DFT results

crystal	case	theory	remark	E_ads (negative if bound) [eV]
Al(CH3)3* on CH3-precovered Ru(10-15), 7.4 CH3 nm⁻²	cell cross-section 1.35 nm^2	RPBE//rev-vdW-DF2	the same calculation in rev-vdW-DF2 missed its lab check on clean surfaces; a bond is so stretched that an adsorbate may be little more than its pieces; the layer rearranges into a higher form than its reference, and a lower one may exist; an adsorbed state may be short-lived	1.28